Q: What does PBEsol give for Ge_Si (site 1 of 4) in monoclinic SnSi4C5 (space group Cm) (1 in 12)?
A: The substitution energy is 1.26 eV.

Task: estimate the SevenNet-0 (machine-learned potential) result for S substituting for O (next to 2 Al and 1 Pt) in PtAlO4 (space group I41md) (1 in 16).
Answer: substitution energy 2.49 eV

Task: estimate the vdW-DF-cx result for neutral Cu_i in trigonal Hf5SSe9 (space group P3m1) (60-atom cell) (remark: doubtful).
Answer: net spin moment of the cell 0.017 μB and largest spin moment on one atom 0.003 μB

Task: estimate the SOGGA11 result for neutral Y_Sc in rhombohedral Y3Sc2 (space group R-3m) (35-atom cell, Y-rich) (remark: doubtful: it includes the strain energy of another functional's geometry).
Answer: formation energy 0.31 eV

Task: estimate the vdW-DF-C09 result for Ir2AuZn3 (space group P2/m).
Answer: density of states within about 0.4 eV of the Fermi level 0.233 states/eV per atom

Task: estimate the HSE06@PBE result for a free-standing 2D crystal of rhombohedral Ga2SeS (space group R3m) (2 layers).
Answer: calculated smallest direct gap 2.653 eV

Task: estimate the r2SCAN+rVV10 result for a free-standing 2D crystal of trigonal TaFeTe2 (space group P3m1) (1 layer).
Answer: net magnetic moment 0.25 μB/atom

Task: estimate the r2SCAN result for orthorhombic HfZr2Co4Si4 (space group Imm2).
Answer: calculated band gap 0.00 eV

Q: What does HSE06 give for the (100) surface of tetragonal AuAgIn (space group P4/nmm) (8.9 Å film) (remark: doubtful: it includes the strain energy of another functional's geometry)?
A: The surface energy is 0.73 J/m2.

Task: estimate the r2SCAN result for chalcopyrite silver gallium telluride.
Answer: calculated widest gap near the Fermi level 0.715 eV and calculated gap between filled and empty levels 0.715 eV
When it is measured, the band gap is 1.32 eV (chalcopyrite, direct).

Task: estimate the r2SCAN result for neutral O_i in monoclinic silver bismuth tungstate (space group C2/m) (24-atom cell).
Answer: largest shift of a host atom 0.481 Å

Task: estimate the HSE06+D3(BJ) result for a sheet of In8Te2Se3S3 (space group Cm) (1 layer) (remark: doubtful: it includes the strain energy of another functional's geometry).
Answer: formation energy -0.46 eV/atom